First-principles data

Calculations on Rb2ScCl5 [P4/mmm] with PBEsol yield a volume of 31.8 A^3/atom. Calculations on Zr3Te4 [R-3m] with vdW-DF-C09 (remark: doubtful: it includes the strain energy of another functional's geometry) yield an enthalpy of formation of -0.70 eV/atom. Calculations on Ta3Rh5 [Cmmm] (ε_biax = +0.8% in the (001) plane) with MACE-MPA-0 (machine-learned potential) yield a volume of 15.6 A^3/atom. With HSE03, we obtain for MgMoSe4 [C2/c] (ε_biax = +3% in the (010) plane) a theoretical minimum direct band gap of 0.625 eV. With SevenNet-0 (machine-learned potential), we obtain for IrPS [P213] (+2.4% axial strain in the [001] direction) a volume of 15.5 A^3/atom. Calculations on YAuCuSi2 [I-4m2] with r²SCAN yield a density of states within about 0.2 eV of the Fermi energy of 0.197 states/eV per atom, a Drude plasma energy ħω_p averaged over directions of 4.652 eV, an in-plane Drude plasma frequency of 4.811 eV, a Drude plasma frequency for light polarized along c of 4.316 eV, a ρ_0λ averaged over transport directions of 19.74 10⁻¹⁶ Ω m² and a basal-plane ρλ of 19.63 10⁻¹⁶ Ω m². With HSE06, we obtain for PdP2S6 [Pmna] a volume of 23.2 A^3/atom. With MACE-MPA-0 (machine-learned potential), we obtain for Ag3Au2Sn [C2] an enthalpy of formation of -0.05 eV/atom. Calculations on ScRuPtSn [I-4m2] with rev-vdW-DF2 yield an enthalpy of formation of -0.61 eV/atom. With WC, we obtain for Cu2GeSTe2 [Imm2] (+3% axial strain in the [001] direction) a volume of 24.0 A^3/atom. Calculations on HfZrRuZn [I4/mmm] with PET-MAD-S 1.6 (machine-learned potential) yield a K_0 of 126 GPa. With r²SCAN, we obtain for Sn5GeSi4C2 [Cm] (ε_biax = -2% in the (001) plane) (remark: without LO-TO splitting) an ω_max(Γ) of 811 1/cm.